DFT results

At the r²SCAN+rVV10 level, trigonal hafnium tin bromide HfSnBr$_6$ in P-31c, No. 163 shows an average volume per atom of 33 Å3/atom.

At the r²SCAN+U+rVV10 level, tetragonal Rb$_2$VCl$_4$F in P4/mmm, No. 123 shows an average volume per atom of 27 Å3/atom.

According to r²SCAN+rVV10, monoclinic C$_{19}$H$_{16}$AuClN$_2$ in Cc, No. 9 has an average volume per atom of 10 Å3/atom.

According to r²SCAN+rVV10, rhombohedral rubidium thallium lanthanum sulfide Rb$_4$TlLa$_3$S$_8$ in R-3m, No. 166 has an average volume per atom of 30 Å3/atom.

According to r2SCAN, RbNbWO6 in Imma has an average volume per atom of 15 Å3/atom.

According to r²SCAN+rVV10, monoclinic sodium lead cerium telluride NaPb$_2$CeTe$_4$ in P2/m, No. 10 has an average volume per atom of 34 Å3/atom.

According to r²SCAN+rVV10, Rb2NaBP2 in C2/m has an average volume per atom of 29 Å3/atom.

At the r²SCAN+rVV10 level, K3LaNd2Te6 in C2/m shows an average volume per atom of 37 Å3/atom.